DFT results

| Formula | Space group | Case | Method | Result |
|---|---|---|---|---|
| VNi6Cd | P4/mmm | - | r2SCAN | minimum optical phonon frequency ω_min at the Γ point (imaginary modes negative) 115.6 cm^-1 |
| S | P3_221, no. 154 | +2.4% shear, axes [1-100] and [11-20] | r2SCAN+D3(BJ) | minimum optical phonon frequency ω_min at the Γ point (imaginary modes negative) 21.97 cm^-1 |
| ordered Mg0.6Zn0.4Se | I-4m2, no. 119 | uniaxial [110] strain of +2% | PBEsol | minimum optical phonon frequency ω_min at the Γ point (imaginary modes negative) 46.08 cm^-1; direction-averaged optical dielectric constant 5.690; directionally averaged long-wavelength refractive index 2.385 |
| CuGdO2 | P6_3/mmc, no. 194 | - | PET-OMat-S (machine-learned potential) | minimum optical phonon frequency ω_min at the Γ point (imaginary modes negative) 39.75 cm^-1 |
| montroydite (HgO) | Pnma, no. 62 | - | PET-OMAD-S+D3(BJ) (machine-learned potential) | minimum optical phonon frequency ω_min at the Γ point (imaginary modes negative) 40.07 cm^-1 |
| TiGe | Pnma, no. 62 | - | PET-MAD-S 1.6 (machine-learned potential) | minimum optical phonon frequency ω_min at the Γ point (imaginary modes negative) 104.3 cm^-1 |
| GaTlF6 | R-3, no. 148 | - | SevenNet-0 (machine-learned potential) | minimum optical phonon frequency ω_min at the Γ point (imaginary modes negative) 105.8 cm^-1 |
| GaMg2Si | Amm2, no. 38 | -2.25% strain along [100], no Poisson relaxation | SevenNet-l3i5 (machine-learned potential) | minimum optical phonon frequency ω_min at the Γ point (imaginary modes negative) 91.25 cm^-1 |
| AlGa5P2As4 | R3, no. 146 | uniaxial [1-100] strain of +2.4% | PBEsol | minimum optical phonon frequency ω_min at the Γ point (imaginary modes negative) 60.38 cm^-1 |
| ZrCu2P2 | P-3m1, no. 164 | uniaxial [0001] strain of +3% | PBEsol | minimum optical phonon frequency ω_min at the Γ point (imaginary modes negative) 111.4 cm^-1 |
| L10 IrTa | - | - | HSE06 | minimum optical phonon frequency ω_min at the Γ point (imaginary modes negative) 126.7 cm^-1 |
| V2Ir3 | Immm | at 12 GPa | PBEsol | minimum optical phonon frequency ω_min at the Γ point (imaginary modes negative) 93.96 cm^-1 |
| TaScO4 | C2/c, no. 15 | (001) in-plane biaxial strain of -1.2% | r2SCAN | minimum optical phonon frequency ω_min at the Γ point (imaginary modes negative) 118.9 cm^-1 |
| Pb2CdI6 | C2/m, no. 12 | lattice fixed to that of MgPb2I6 | r2SCAN+rVV10 | minimum optical phonon frequency ω_min at the Γ point (imaginary modes negative) 15.93 cm^-1 |
| BCl | P4_2/nmc, no. 137 | under an applied pressure of 2 GPa | r2SCAN+D3(BJ) | minimum optical phonon frequency ω_min at the Γ point (imaginary modes negative) 26.10 cm^-1 |
| Lu2AsBi | R-3m, no. 166 | - | CHGNet 0.3.0 (machine-learned potential) | minimum optical phonon frequency ω_min at the Γ point (imaginary modes negative) 40.57 cm^-1 |